Q: What does rev-vdW-DF2 give for IrH(PF3)4 adsorbed on Ir(111) precovered with 3.7 N per nm² (1.61 nm² cell) (remark: an adsorbed state may be short-lived)?
A: The maximum Ir-P bond length within the adsorbate is 2.25 angstrom, the maximum F-P bond length within the adsorbate is 1.58 angstrom and the Ir–H bond distance in the adsorbate is 1.66 angstrom.